Simulation summary

B4Ir2Mo (Immm) was studied in DFT-PBE, where its density equals 12.83 g/cm³, its mean distance to the nearest neighbour equals 2.025 Å, its lattice constant a equals 3.225 Å, its lattice constant b equals 3.283 Å, its lattice constant c equals 12.80 Å and its mean distance from the Ir site to its 7 nearest neighbours equals 2.284 Å. GaSiV6 (Pm-3) (-3% isotropic strain within the (001) plane) was studied in DFT-PBEsol, where its density equals 6.702 g/cm³, its mean distance to the nearest neighbour equals 2.319 Å, its shortest distance from Si to its first shell of neighbours equals 2.554 Å, its longest distance from Si to its first shell of neighbours equals 2.642 Å and its strain normal to the (001) plane equals 3.160 %. Within DFT-PBE, CO8Si2Sn (C2) is found to have a density of 3.418 g/cm³, a mean distance to the nearest neighbour of 1.564 Å, a lattice constant a of 6.577 Å, a lattice constant b of 6.534 Å, a lattice constant c of 7.120 Å and a β of the conventional cell of 90.17 °. Al3ScN4 (P-43m) was studied in DFT-PBE, where its density equals 3.252 g/cm³, its mean distance to the nearest neighbour equals 1.946 Å, its lattice constant a equals 4.529 Å and its mean distance from the Al site to its 4 nearest neighbours equals 1.930 Å.